Calculated properties

ionization of [Ge(C2H3O2)(C2H4O2)(OH)3] in water to its conjugate base [Ge(C2H3O2)2(OH)3]⁻ and H⁺, ligand, in any protonation state: acetate by ωB97M-V/SMD//B3LYP-D4 with no outer waters and a literature proton hydration energy (remark: this method missed its lab check; the method's mean absolute error on like measurements is 4.1 log units) => pKa at 25 °C 0.1, standard Gibbs energy of reaction at 25 °C 0.4 kJ/mol
dissociation of [Ag(NO3)(H2O)3] into [Ag(NO3)(OH)]⁻, H⁺ and 2 H2O in water, ligand, in any protonation state: nitrate by DLPNO-CCSD(T)/CBS//B3LYP-D4 plus ωB97M-V/SMD solvation with no outer waters and a literature proton hydration energy (remark: the same calculation in ωB97M-V/SMD missed its lab check; the method's mean absolute error on like measurements is 4.4 log units) => pKa at 25 °C 8.9